Bi4Te4SeS [P2/m, No. 10]
functional: SCAN+rVV10
E_mix (ref. Bi2Te2Se and Bi2Te2S, both R-3m): 2.015 meV atom⁻¹